Simulation summary

dehydrated a-SiO$_2$ (1.4 free OH nm⁻², strained and exposed Si), reaction O-H* + GeH4 → O-GeH3* + H2, 1.45 nm² cell; HSE06-D3(BJ)//r2SCAN+rVV10 (remark: r2SCAN+rVV10 missed its lab check on barriers; one patch of a glass that a learned potential made; the slab has a lower form); ΔE‡ (from the adsorbed state): 2.02 eV; E$_{TS}$ − E(separated reactants): 1.62 eV
Si(100)-(2×1):H with one H per dimer atom, reaction Si-H* + GeCl4 → Si-GeCl3* + HCl, 1.18 nm² cell; HSE06-D3(BJ)//r2SCAN+rVV10 (remark: r2SCAN+rVV10 missed its lab check on barriers; other bonds change too); ΔE‡ (from the adsorbed state): 1.63 eV; E$_{TS}$ − E(separated reactants): 1.14 eV